Calculated properties

compound	space group	functional	result	measured
orthorhombic CaSc4InN3	Cmcm	DFT (r2SCAN)	crystal density 4.19 g cm⁻³; formation energy with respect to competing phases 104 meV/atom; atomisation energy per atom 5.42 eV atom⁻¹; DOS(EF) 0.25 per eV per atom	-
dhcp Al	P6_3/mmc	DFT (r2SCAN)	crystal density 2.80 g cm⁻³; formation energy with respect to competing phases 16 meV/atom; atomisation energy per atom 3.58 eV atom⁻¹; DOS(EF) 0.35 per eV per atom	Al (fcc, Fm-3m): cohesive energy 326 kJ/mol (heat of atomization); Al (phase not stated): density 2.7 g/cm³ (4.2 K, 99.7% purity)
monoclinic RbGaPo2	C2/c	DFT (r2SCAN)	crystal density 5.81 g cm⁻³; formation energy with respect to competing phases -43 meV/atom; atomisation energy per atom 2.65 eV atom⁻¹	-
Rb2CaHfO4	P2/c	r2SCAN+rVV10	crystal density 5.95 g cm⁻³; formation energy with respect to competing phases 2 meV/atom; atomisation energy per atom 5.62 eV atom⁻¹	-